DFT results

With PET-MAD-S 1.6 (machine-learned potential), we obtain for cubic HgMoF6 (#225) (remark: doubtful: it includes the strain energy of another functional's geometry) a ΔE relative to R-3 of 28.99 meV atom⁻¹.
Calculations on RbGeCl3 (Pmn21) with PET-MAD-S 1.6 (machine-learned potential) yield a ΔE relative to R-3 of 39.09 meV atom⁻¹.
Calculations on monoclinic Ba2LuBiO6 (#12) with SCAN yield a ΔE relative to R-3 of -0.08 meV atom⁻¹.